When the reaction C-C + HBr → C-Br + H-C of one molecule with one C-C bond in hydrogenated amorphous carbon (a-C:H) with 36% H (modelled as C96H54) (at one 1.57 Å bond picked as typical, with the attacked C bonded to 1 H and 3 C, and the leaving C to 4 C at angles of 98°, 104° and 121° to the bond) is calculated with r2SCAN+rVV10 (remark: the glass is a bond-switching model; the product is barely a minimum), the zero-point contribution to the energy of reaction (referenced to the isolated molecule and pristine glass) is 0.19 eV.

When the reaction Si-H + NH3 → Si-NH2 + H2 of one molecule with one Si-H bond in Si-rich a-SiN:H with 13 at.% H (Si52N56H16 model) (at one 1.48 Å bond picked for a low transition state, with the attacked Si bonded to 1 H and 3 N, and the leaving H to 1 Si) is calculated with r2SCAN+rVV10 (remark: the glass is a bond-switching model), the ZPVE correction to the reaction energy (free molecule and guest-free glass as reactants, by-product released to the gas phase) is -0.18 eV.

We ran r2SCAN+rVV10 on the reaction Br* + H* → HBr(g) (recombinative desorption) at two neighbouring top atoms (C-Br and C-H) on otherwise H-covered diamond(111) (0.88 nm² cell) (remark: a structure isn't fully relaxed) and found that its change in zero-point energy on reaction to the separated products is -0.21 eV.

We ran r2SCAN+rVV10 on the reaction Hf-N + HCl → Hf-Cl + H-N of one molecule with one Hf-N bond in a-Hf2Si2O5N2 (at one 2.41 Å bond picked as typical, with the attacked Hf bonded to 5 O and 3 N, and the leaving N to 2 Si and 2 Hf at angles of 90°, 97° and 129° to the bond) (remark: a learned potential made the glass; other bonds change too; the molecule falls apart with no barrier; the attacked bond doesn't fully break) and found that its zero-point contribution to the energy of reaction (referenced to the isolated molecule and pristine glass) is 0.17 eV.

When the reaction In-O + H2 → In-H + H-O of one molecule with one In-O bond in a-InGaZnO4 (at one 2.18 Å bond picked as typical, with the attacked In bonded to 5 O, and the leaving O to 1 Ga, 1 Zn and 1 In at angles of 114° and 126° to the bond) is calculated with r2SCAN+rVV10 (remark: a learned potential made the glass; other bonds change too; reducing the cations instead may be far more favourable), the zero-point contribution to the energy of reaction (referenced to the isolated molecule and pristine glass) is 0.20 eV.

When the reaction C2H5* + H* → C2H6(g) (recombinative desorption) at two neighbouring top atoms (In-C2H5 and In-H) on otherwise H-covered InN(0001) (H on three top atoms in four, 1.30 nm² cell) is calculated with r2SCAN+rVV10 (remark: its electronic state is in doubt), the change in zero-point energy on reaction to the separated products is 0.10 eV.

When the reaction La-O + H2O → La-OH + H-O of one molecule with one La-O bond in amorphous La2O3 (at one 2.35 Å bond picked as typical, with the attacked La bonded to 6 O, and the leaving O to 4 La at angles of 92°, 100° and 159° to the bond) is calculated with r2SCAN+rVV10 (remark: a learned potential made the glass; other bonds change too; the molecule splits at another bond first; the attacked bond doesn't fully break), the zero-point contribution to the energy of reaction (referenced to the isolated molecule and pristine glass) is 0.10 eV.

When the reaction O-Zr(NMe2)3* + H2O → O-Zr(NMe2)2(OH)* + HNMe2 (co-reactant's ligand exchange; following O-H* + Zr(NMe2)4 → O-Zr(NMe2)3* + HNMe2; the grafted Zr is bonded to two O and one OH of the surface) on amorphous Ta2O5 with a surface OH concentration of 4.7 per nm² (1.27 nm² cell) is calculated with r2SCAN+rVV10 (remark: one patch of a glass that a learned potential made; other bonds change too; the reference surface relaxed to a lower form; the starting fragment isn't quite the equation's), the zero-point vibrational contribution to the energy of reaction, from isolated reactants to isolated products is 0.09 eV.